First-principles data

According to r2SCAN+rVV10, F-43m BeTe(110) on R3c BiFeO3(11-20) has an interface separation energy of 1.64 J/m², a shortest nearest-neighbor distance across the interface of 1.52 Å and an interface dipole of 0.45 eV.

At the r2SCAN+rVV10 level, cubic CaS(100) covered by tetragonal MnO2(100) shows an interface separation energy of 0.56 J/m², a shortest nearest-neighbor distance across the interface of 2.42 Å and an interface dipole of 2.05 eV.

At the r2SCAN+rVV10 level, cubic InP(110) covered by cubic SrZrO3(110) shows an interface separation energy of 1.34 J/m², a shortest nearest-neighbor distance across the interface of 2.13 Å and an interface dipole of -1.46 eV.

According to r2SCAN+rVV10, tetragonal MgSiAs2(001) covered by cubic KZnF3(100) has an interface separation energy of 1.47 J/m², a shortest nearest-neighbor distance across the interface of 1.90 Å and an interface dipole of -0.58 eV.

At the r2SCAN+rVV10 level, C15 NdPt2(111) covered by rhombohedral SrSn2As2(0001) shows an interface separation energy of 1.56 J/m², a shortest nearest-neighbor distance across the interface of 2.51 Å and a Φ(SrSn2As2) − Φ(NdPt2) of -0.31 eV.

At the r2SCAN+rVV10 level, V(110) deposited on TiN(110) (rock salt type) shows a work of interfacial separation per unit area of 4.47 J/m², a work of adhesion (capped at twice the metal surface energy) of 4.47 J/m², an angle of contact of 58 degrees and a vertical distance across the interface of 1.40 Å.

At the r2SCAN+rVV10 level, orthorhombic LaGaO3(110) covered by orthorhombic Ca2SnO4(010) shows an interface separation energy of 1.79 J/m², a shortest nearest-neighbor distance across the interface of 1.95 Å and an interface dipole of -1.34 eV.

At the r2SCAN+rVV10 level, rhombohedral Sb2Te3(0001) covered by orthorhombic YSi(010) (remark: this method failed a lab check: work of separation) shows an interface separation energy of 1.24 J/m².

According to r2SCAN+rVV10, tetragonal InGaSb2(100) [zincblende (110)] covered by SiO2(001) (I-42d) has an interface separation energy of 0.45 J/m², a shortest nearest-neighbor distance across the interface of 1.81 Å and an interface dipole of 0.68 eV.

According to r2SCAN+rVV10, P-4m2 AlGaAs2(100) [zincblende (110)] on P-4m2 AlInAs2(112) [zincblende (110)], fit 3 has an interface separation work (W_sep) of 1.80 J/m², a distance between the closest film and substrate atoms of 2.45 Å and an interface dipole of 0.05 eV.

According to r2SCAN+rVV10, orthorhombic SrHfO3(001) covered by rhombohedral BiFeO3(11-20) has an interface separation energy of 2.72 J/m², a shortest nearest-neighbor distance across the interface of 1.90 Å and an interface dipole of 0.69 eV.

According to r2SCAN+rVV10, ferroelectric orthorhombic ZrO2(210) covered by rhombohedral InF3(01-12) has an interface separation energy of 1.42 J/m², a shortest nearest-neighbor distance across the interface of 2.06 Å and an interface dipole of 0.18 eV.

At the r2SCAN+rVV10 level, rhombohedral SrCN2(01-12) covered by tetragonal WO3(001) shows an interface separation energy of 0.46 J/m², a shortest nearest-neighbor distance across the interface of 2.44 Å and an interface dipole of 1.55 eV.

According to r2SCAN+rVV10, P63/mmc WSe2(0001) on R-3m Ba3V2O8(0001) has an interface separation energy of 0.33 J/m², a shortest nearest-neighbor distance across the interface of 3.57 Å and an interface dipole of 0.40 eV.

At the r2SCAN+rVV10 level, rhombohedral Y2C(0001) covered by α2-Ti3Al(0001) shows an interface separation energy of 2.95 J/m², a shortest nearest-neighbor distance across the interface of 2.96 Å and a Φ(Ti3Al) − Φ(Y2C) of 0.43 eV.

According to r2SCAN+rVV10, rhombohedral Bi4Te3(10-14) covered by β-Mo2N(100) (remark: this method failed a lab check: work of separation) has an interface separation energy of 1.74 J/m².

According to r2SCAN+rVV10, La(111) deposited on Hf-terminated SrHfO3(010) (orthorhombic perovskite type) (remark: this method failed a lab check: a work of adhesion's change between two substrates) has a work of interfacial separation per unit area of 1.79 J/m², a work of adhesion (capped at twice the metal surface energy) of 1.70 J/m² and an angle of contact of 0 degrees.

According to r2SCAN+rVV10, orthorhombic Ru2Si(001) covered by tetragonal TiSb2(101) has an interface separation energy of 2.52 J/m², a shortest nearest-neighbor distance across the interface of 2.43 Å and a Φ(TiSb2) − Φ(Ru2Si) of -0.21 eV.

At the r2SCAN+rVV10 level, cubic ZnS(110) covered by rock-salt LiH(100) shows an interface separation energy of 0.58 J/m², a shortest nearest-neighbor distance across the interface of 1.72 Å and an interface dipole of -1.81 eV.

At the r2SCAN+rVV10 level, Ia-3 Lu2O3(110) on P-3m1 La2O3(0001) shows an interface separation energy of 1.41 J/m², a shortest nearest-neighbor distance across the interface of 2.09 Å and an interface dipole of -0.31 eV.

According to r2SCAN+rVV10, hexagonal WSe2(0001) covered by antifluorite Ir2P(111) (remark: this method failed a lab check: work of separation) has an interface separation energy of 0.96 J/m².

At the r2SCAN+rVV10 level, rock-salt NaI(110) covered by tetragonal AlGaAs2(112) [zincblende (110)] shows an interface separation energy of 0.27 J/m², a shortest nearest-neighbor distance across the interface of 2.80 Å and an interface dipole of 1.02 eV.

At the r2SCAN+rVV10 level, F-43m YNiSb(110) on Fddd RuAl2(111) shows an interface separation energy of 1.99 J/m², a shortest nearest-neighbor distance across the interface of 2.40 Å and an interface dipole of -0.78 eV.

At the r2SCAN+rVV10 level, hexagonal MnTe(11-20) covered by trigonal CaIr2P2(10-10) shows an interface separation energy of 1.35 J/m², a shortest nearest-neighbor distance across the interface of 2.43 Å and an interface dipole of -1.46 eV.